Al2 Ga1 La1 Pt4 (No. 166) by r²SCAN -> DOS at the Fermi level (SOC included) 0.24 per eV per atom
Au1 Ga1 Te2 (No. 33) by r²SCAN+rVV10 -> DOS at the Fermi level (SOC included) 0.002 per eV per atom
Co1 Ge1 Hf1 (No. 189) by r²SCAN -> DOS at the Fermi level (SOC included) 0.05 per eV per atom
Ag1 Hf2 (No. 139) by r²SCAN -> DOS at the Fermi level (SOC included) 0.37 per eV per atom
Ag2 Ba1 Bi2 O6 (No. 12) by r²SCAN -> DOS at the Fermi level (SOC included) 0.04 per eV per atom
B1 Sc2 Sn1 Zr1 (No. 123) by r²SCAN -> DOS at the Fermi level (SOC included) 0.42 per eV per atom
Ag1 Ir1 Zn2 (No. 123) by r²SCAN -> DOS at the Fermi level (SOC included) 0.28 per eV per atom
Fe1 Pd14 Ta1 (No. 123) by r²SCAN -> DOS at the Fermi level (SOC included) 0.83 per eV per atom
CaIrGe2 (Cmcm) by r²SCAN -> DOS at the Fermi level (SOC included) 0.41 per eV per atom
ScMgAu2 (Fm-3m) by r²SCAN -> DOS at the Fermi level (SOC included) 0.47 per eV per atom
Ag1 Pt1 Ru1 (No. 129) by r²SCAN -> DOS at the Fermi level (SOC included) 0.65 per eV per atom
Am6 O12 Zr1 (No. 148) by r²SCAN -> DOS at the Fermi level (SOC included) 0.64 per eV per atom
Rh7SnBi2Te2 (C2/m) by r²SCAN -> DOS at the Fermi level (SOC included) 0.58 per eV per atom
Mo2 V1 W1 (No. 123) by r²SCAN -> DOS at the Fermi level (SOC included) 0.42 per eV per atom
ErPt2 Laves phase by r²SCAN -> DOS at the Fermi level (SOC included) 0.49 per eV per atom
Bi1 In1 Mg1 Sn1 (No. 99) by r²SCAN+rVV10 -> DOS at the Fermi level (SOC included) 0.39 per eV per atom